Relaxed structures from a DFT study of CF4 adsorbed on bare β-Si3N4(0001)

They can include metastable forms and reference structures, such as a clean host or a free molecule. Learned potentials proposed many of the starting structures, and made any amorphous part.

A slab (CF4H18N60Si45), relaxed in r2SCAN+rVV10 with the first 60 atoms held:
128
Lattice="13.1581 0 0 -6.5791 11.3953 0 0 0 24" pbc="T T F"
H 10.907 0.976 5
H 6.859 1.361 5
H 1.971 1.461 5
H 4.328 4.775 5
H 0.28 5.159 5
H 8.55 5.26 5
H -2.251 8.573 5
H 6.859 8.957 5
H 1.971 9.058 5
H 4.546 1.866 5.36
H -0.657 2.727 5.36
H 9.268 3.005 5.359
H -2.033 5.664 5.36
H 5.922 6.525 5.36
H 2.689 6.803 5.359
H 4.546 9.463 5.36
H -0.657 10.323 5.36
H -3.89 10.602 5.359
N 8.772 0 6.197
Si 10.487 0.212 6.197
Si 7.731 1.379 6.197
Si 1.52 2.207 6.197
N -0.203 2.392 6.197
N 4.609 2.426 6.197
N 8.752 2.779 6.197
N 2.193 3.798 6.197
Si 3.908 4.011 6.197
Si 1.152 5.177 6.197
Si 8.099 6.006 6.197
N -1.97 6.225 6.197
N 6.376 6.191 6.197
N 2.173 6.577 6.197
N -4.386 7.597 6.197
Si -2.672 7.809 6.197
Si 7.731 8.975 6.197
Si 1.52 9.804 6.197
N -0.203 9.989 6.197
N 4.609 10.023 6.197
N -4.406 10.375 6.197
N 4.386 0 7.649
N 10.985 1.02 7.649
N 1.97 1.372 7.649
N 6.782 1.406 7.649
Si 5.059 1.591 7.649
Si -1.152 2.42 7.649
Si 9.251 3.586 7.649
N -2.193 3.799 7.649
N 4.406 4.818 7.649
N 0.203 5.205 7.649
N 8.549 5.171 7.649
Si -1.52 5.389 7.649
Si 5.427 6.218 7.649
Si 2.672 7.384 7.649
N 4.386 7.597 7.649
N -2.173 8.617 7.649
N 1.97 8.969 7.649
N 6.782 9.003 7.649
Si 5.059 9.188 7.649
Si -1.152 10.017 7.649
Si -3.908 11.183 7.649
N 8.773 -0.001 9.119
Si 10.504 0.183 9.072
Si 7.748 1.405 9.069
Si 1.488 2.209 9.072
N -0.235 2.355 9.115
N 4.656 2.419 9.115
N 8.739 2.82 9.113
N 2.192 3.799 9.116
Si 3.923 3.986 9.073
Si 1.167 5.204 9.073
Si 8.066 5.998 9.091
N -1.923 6.214 9.115
N 6.345 6.154 9.115
N 2.157 6.62 9.113
N -4.384 7.591 9.117
Si -2.657 7.78 9.071
Si 7.749 8.997 9.07
Si 1.487 9.804 9.072
N -0.235 9.955 9.115
N 4.653 10.013 9.114
N -4.421 10.418 9.113
N 10.903 1.022 10.549
N 6.816 1.319 10.541
N 2.024 1.446 10.546
N 4.314 4.835 10.543
N 0.239 5.125 10.549
N -2.26 8.629 10.542
N 6.816 8.923 10.539
N 2.018 9.033 10.544
N 4.384 0.002 10.593
Si 5.083 1.579 10.636
Si -1.175 2.402 10.638
Si 9.252 3.608 10.633
N -2.191 3.796 10.592
N 8.591 5.23 10.57
Si -1.497 5.378 10.638
Si 5.412 6.21 10.643
Si 2.674 7.409 10.633
N 4.385 7.598 10.585
Si 5.086 9.171 10.634
Si -1.179 10.003 10.635
Si -3.912 11.211 10.636
Si 7.965 1.435 11.777
Si 1.331 2.361 11.792
Si 3.875 3.775 11.787
Si 1.382 5.268 11.791
Si -2.722 7.572 11.785
Si -5.198 9.062 11.78
Si 1.326 9.938 11.795
Si 3.876 11.355 11.792
Si 7.918 6.109 11.869
N -0.249 2.376 12.044
N 4.659 2.403 12.042
N 8.786 2.783 12.028
N 6.324 6.144 12.04
N -1.938 6.199 12.038
N 2.183 6.629 12.042
N -0.253 9.973 12.042
N 4.654 9.982 12.044
N -4.409 10.43 12.038
N 8.764 7.604 12.244
N 2.197 3.799 12.26
N 2.196 11.372 12.262
F 8.594 5.176 13.456
F 6.874 3.922 14.082
C 7.834 4.651 14.55
F 8.687 3.961 15.245
F 7.39 5.683 15.21

A slab (CF4H18N60Si45), relaxed in r2SCAN+rVV10 with the first 60 atoms held:
128
Lattice="13.1581 0 0 -6.5791 11.3953 0 0 0 24" pbc="T T F"
H 10.907 0.976 5
H 6.859 1.361 5
H 1.971 1.461 5
H 4.328 4.775 5
H 0.28 5.159 5
H 8.55 5.26 5
H -2.251 8.573 5
H 6.859 8.957 5
H 1.971 9.058 5
H 4.546 1.866 5.36
H -0.657 2.727 5.36
H 9.268 3.005 5.359
H -2.033 5.664 5.36
H 5.922 6.525 5.36
H 2.689 6.803 5.359
H 4.546 9.463 5.36
H -0.657 10.323 5.36
H -3.89 10.602 5.359
N 8.772 0 6.197
Si 10.487 0.212 6.197
Si 7.731 1.379 6.197
Si 1.52 2.207 6.197
N -0.203 2.392 6.197
N 4.609 2.426 6.197
N 8.752 2.779 6.197
N 2.193 3.798 6.197
Si 3.908 4.011 6.197
Si 1.152 5.177 6.197
Si 8.099 6.006 6.197
N -1.97 6.225 6.197
N 6.376 6.191 6.197
N 2.173 6.577 6.197
N -4.386 7.597 6.197
Si -2.672 7.809 6.197
Si 7.731 8.975 6.197
Si 1.52 9.804 6.197
N -0.203 9.989 6.197
N 4.609 10.023 6.197
N -4.406 10.375 6.197
N 4.386 0 7.649
N 10.985 1.02 7.649
N 1.97 1.372 7.649
N 6.782 1.406 7.649
Si 5.059 1.591 7.649
Si -1.152 2.42 7.649
Si 9.251 3.586 7.649
N -2.193 3.799 7.649
N 4.406 4.818 7.649
N 0.203 5.205 7.649
N 8.549 5.171 7.649
Si -1.52 5.389 7.649
Si 5.427 6.218 7.649
Si 2.672 7.384 7.649
N 4.386 7.597 7.649
N -2.173 8.617 7.649
N 1.97 8.969 7.649
N 6.782 9.003 7.649
Si 5.059 9.188 7.649
Si -1.152 10.017 7.649
Si -3.908 11.183 7.649
N 8.771 0 9.116
Si 10.502 0.187 9.073
Si 7.746 1.406 9.072
Si 1.487 2.199 9.091
N -0.234 2.356 9.115
N 4.656 2.416 9.115
N 8.736 2.822 9.113
N 2.195 3.793 9.117
Si 3.921 3.981 9.071
Si 1.17 5.198 9.07
Si 8.066 6.006 9.072
N -1.926 6.215 9.114
N 6.344 6.157 9.115
N 2.158 6.62 9.113
N -4.385 7.596 9.119
Si -2.654 7.78 9.072
Si 7.748 9.002 9.069
Si 1.488 9.806 9.072
N -0.235 9.952 9.115
N 4.656 10.016 9.115
N -4.42 10.417 9.113
N 10.893 1.036 10.542
N 6.818 1.327 10.549
N 4.319 4.83 10.542
N 0.237 5.124 10.539
N 8.597 5.235 10.544
N -2.255 8.619 10.549
N 6.816 8.915 10.541
N 2.024 9.043 10.546
N 2.012 1.431 10.57
Si 5.082 1.579 10.638
Si -1.167 2.412 10.643
Si 9.253 3.611 10.633
N -2.195 3.8 10.585
Si -1.493 5.373 10.634
Si 5.4 6.205 10.635
Si 2.667 7.412 10.636
N 4.384 7.599 10.593
Si 5.083 9.176 10.636
Si -1.175 9.999 10.638
Si -3.906 11.205 10.633
N -2.191 11.393 10.593
Si 7.961 1.469 11.791
Si 3.857 3.773 11.785
Si 1.382 5.264 11.78
Si 7.905 6.139 11.795
Si -2.703 7.557 11.792
Si -5.194 9.032 11.777
Si 1.331 9.957 11.792
Si 3.875 11.372 11.787
Si 1.338 2.31 11.869
N -0.256 2.345 12.04
N 4.642 2.401 12.038
N 8.762 2.83 12.042
N -1.925 6.184 12.044
N 6.326 6.174 12.042
N 2.171 6.632 12.038
N -0.249 9.973 12.043
N 4.659 10 12.042
N -4.372 10.379 12.028
N 2.185 3.805 12.244
N 8.776 0.001 12.26
N 8.775 7.573 12.262
F 2.015 1.377 13.454
F 0.294 0.122 14.076
C 1.261 0.838 14.546
F 2.116 0.134 15.224
F 0.828 1.864 15.225

A slab (CF4H18N60Si45), relaxed in r2SCAN+rVV10 with the first 60 atoms held:
128
Lattice="13.1581 0 0 -6.5791 11.3953 0 0 0 24" pbc="T T F"
H 10.907 0.976 5
H 6.859 1.361 5
H 1.971 1.461 5
H 4.328 4.775 5
H 0.28 5.159 5
H 8.55 5.26 5
H -2.251 8.573 5
H 6.859 8.957 5
H 1.971 9.058 5
H 4.546 1.866 5.36
H -0.657 2.727 5.36
H 9.268 3.005 5.359
H -2.033 5.664 5.36
H 5.922 6.525 5.36
H 2.689 6.803 5.359
H 4.546 9.463 5.36
H -0.657 10.323 5.36
H -3.89 10.602 5.359
N 8.772 0 6.197
Si 10.487 0.212 6.197
Si 7.731 1.379 6.197
Si 1.52 2.207 6.197
N -0.203 2.392 6.197
N 4.609 2.426 6.197
N 8.752 2.779 6.197
N 2.193 3.798 6.197
Si 3.908 4.011 6.197
Si 1.152 5.177 6.197
Si 8.099 6.006 6.197
N -1.97 6.225 6.197
N 6.376 6.191 6.197
N 2.173 6.577 6.197
N -4.386 7.597 6.197
Si -2.672 7.809 6.197
Si 7.731 8.975 6.197
Si 1.52 9.804 6.197
N -0.203 9.989 6.197
N 4.609 10.023 6.197
N -4.406 10.375 6.197
N 4.386 0 7.649
N 10.985 1.02 7.649
N 1.97 1.372 7.649
N 6.782 1.406 7.649
Si 5.059 1.591 7.649
Si -1.152 2.42 7.649
Si 9.251 3.586 7.649
N -2.193 3.799 7.649
N 4.406 4.818 7.649
N 0.203 5.205 7.649
N 8.549 5.171 7.649
Si -1.52 5.389 7.649
Si 5.427 6.218 7.649
Si 2.672 7.384 7.649
N 4.386 7.597 7.649
N -2.173 8.617 7.649
N 1.97 8.969 7.649
N 6.782 9.003 7.649
Si 5.059 9.188 7.649
Si -1.152 10.017 7.649
Si -3.908 11.183 7.649
N 8.771 0 9.118
Si 10.503 0.188 9.074
Si 7.747 1.406 9.072
Si 1.487 2.198 9.093
N -0.234 2.355 9.114
N 4.655 2.416 9.114
N 8.736 2.822 9.113
N 2.194 3.792 9.12
Si 3.92 3.982 9.069
Si 1.169 5.199 9.071
Si 8.067 6.006 9.072
N -1.926 6.215 9.113
N 6.345 6.157 9.114
N 2.157 6.619 9.113
N -4.385 7.597 9.12
Si -2.654 7.78 9.072
Si 7.747 9.001 9.07
Si 1.488 9.805 9.072
N -0.235 9.953 9.116
N 4.654 10.015 9.114
N -4.42 10.417 9.112
N 10.896 1.036 10.545
N 6.817 1.329 10.549
N 4.319 4.832 10.537
N 0.236 5.125 10.54
N 8.597 5.235 10.543
N -2.254 8.62 10.549
N 6.812 8.915 10.541
N 2.02 9.04 10.547
N 4.388 -0.001 10.597
N 2.015 1.43 10.572
Si 5.082 1.58 10.635
Si -1.164 2.412 10.642
Si 9.254 3.611 10.633
N -2.194 3.799 10.585
Si -1.494 5.373 10.634
Si 5.401 6.206 10.633
Si 2.666 7.41 10.636
N 4.382 7.598 10.591
Si 5.08 9.175 10.635
Si -1.174 10 10.639
Si -3.907 11.203 10.63
Si 7.964 1.47 11.79
Si 3.856 3.781 11.779
Si 1.378 5.259 11.784
Si 7.903 6.139 11.795
Si -2.709 7.557 11.791
Si -5.202 9.033 11.782
Si 1.332 9.96 11.793
Si 3.88 11.373 11.792
Si 1.344 2.306 11.877
N -0.249 2.354 12.037
N 4.637 2.406 12.034
N 8.761 2.832 12.042
N -1.93 6.185 12.043
N 6.323 6.17 12.041
N 2.174 6.624 12.037
N -0.249 9.98 12.046
N 4.651 9.994 12.041
N -4.37 10.374 12.023
N 8.777 0.003 12.26
N 2.188 3.802 12.251
N 8.771 7.573 12.262
F 1.911 1.317 13.514
F 3.86 0.406 14.028
C 2.93 1.154 14.506
F 3.348 2.348 14.821
F 2.313 0.59 15.509

A slab (CF4H18N60Si45), relaxed in r2SCAN+rVV10 with the first 60 atoms held:
128
Lattice="13.1581 0 0 -6.5791 11.3953 0 0 0 24" pbc="T T F"
H 10.907 0.976 5
H 6.859 1.361 5
H 1.971 1.461 5
H 4.328 4.775 5
H 0.28 5.159 5
H 8.55 5.26 5
H -2.251 8.573 5
H 6.859 8.957 5
H 1.971 9.058 5
H 4.546 1.866 5.36
H -0.657 2.727 5.36
H 9.268 3.005 5.359
H -2.033 5.664 5.36
H 5.922 6.525 5.36
H 2.689 6.803 5.359
H 4.546 9.463 5.36
H -0.657 10.323 5.36
H -3.89 10.602 5.359
N 8.772 0 6.197
Si 10.487 0.212 6.197
Si 7.731 1.379 6.197
Si 1.52 2.207 6.197
N -0.203 2.392 6.197
N 4.609 2.426 6.197
N 8.752 2.779 6.197
N 2.193 3.798 6.197
Si 3.908 4.011 6.197
Si 1.152 5.177 6.197
Si 8.099 6.006 6.197
N -1.97 6.225 6.197
N 6.376 6.191 6.197
N 2.173 6.577 6.197
N -4.386 7.597 6.197
Si -2.672 7.809 6.197
Si 7.731 8.975 6.197
Si 1.52 9.804 6.197
N -0.203 9.989 6.197
N 4.609 10.023 6.197
N -4.406 10.375 6.197
N 4.386 0 7.649
N 10.985 1.02 7.649
N 1.97 1.372 7.649
N 6.782 1.406 7.649
Si 5.059 1.591 7.649
Si -1.152 2.42 7.649
Si 9.251 3.586 7.649
N -2.193 3.799 7.649
N 4.406 4.818 7.649
N 0.203 5.205 7.649
N 8.549 5.171 7.649
Si -1.52 5.389 7.649
Si 5.427 6.218 7.649
Si 2.672 7.384 7.649
N 4.386 7.597 7.649
N -2.173 8.617 7.649
N 1.97 8.969 7.649
N 6.782 9.003 7.649
Si 5.059 9.188 7.649
Si -1.152 10.017 7.649
Si -3.908 11.183 7.649
Si 10.501 0.195 9.074
Si 7.751 1.402 9.068
Si 1.476 2.192 9.121
N -0.236 2.357 9.106
N 4.653 2.412 9.114
N 8.733 2.818 9.106
N 2.202 3.781 9.127
Si 3.923 3.986 9.079
Si 1.173 5.19 9.071
Si 8.061 6.004 9.069
N -1.929 6.226 9.108
N 6.343 6.171 9.113
N 2.163 6.613 9.107
N 8.759 7.597 9.128
Si -2.668 7.783 9.066
Si 7.728 8.993 9.105
Si 1.497 9.803 9.072
N -0.23 9.95 9.109
N 4.652 10.021 9.105
N -4.402 10.395 9.124
N 2.192 11.392 9.113
N 10.88 1.059 10.531
N 6.823 1.327 10.541
N 0.237 5.123 10.526
N 8.597 5.223 10.527
N -2.282 8.643 10.546
N 2.01 9.036 10.546
Si -3.851 11.262 10.518
N 1.966 1.385 10.604
Si 5.105 1.606 10.636
Si -1.16 2.429 10.639
Si 9.26 3.605 10.62
N 10.958 3.807 10.556
N 4.338 4.825 10.554
Si -1.482 5.365 10.62
Si 5.396 6.215 10.631
Si 2.66 7.403 10.637
N 4.381 7.606 10.583
N 6.819 9.031 10.592
Si 5.046 9.197 10.632
Si -1.147 9.983 10.623
N -2.166 11.394 10.601
Si -2.706 7.525 11.75
Si 10.434 0.026 11.793
Si 7.947 1.494 11.798
Si 3.834 3.763 11.794
Si 1.383 5.228 11.776
Si 7.944 6.119 11.792
Si 1.34 9.968 11.794
N -0.271 2.37 12.016
N 4.677 2.418 12.03
N 8.752 2.854 12.038
N -1.912 6.173 12.031
N 6.366 6.272 12.011
N 2.161 6.609 12.023
Si 7.666 8.876 12.048
N -0.246 9.96 12.04
N 4.546 10.002 12.011
Si 1.336 2.204 12.062
N -4.314 10.297 12.058
N 2.18 3.785 12.234
N -4.356 7.564 12.239
N 8.75 0.029 12.265
C -3.712 10.543 13.159
F 1.863 1.377 13.326
F -2.712 11.31 13.323
F 6.838 9.063 13.358
F -4.022 9.951 14.266
